DFT results

We ran rev-vdW-DF2 on TaWSSe3 [P3m1] and found that its ρ is 8.493 g cm⁻³, its mean nearest-neighbour (NN) spacing is 2.532 angstrom, its cell parameter a is 3.344 angstrom, its lattice parameter c is 12.79 angstrom and its ⟨d_NN⟩ (Ta site, 6-fold coordination) is 2.532 angstrom.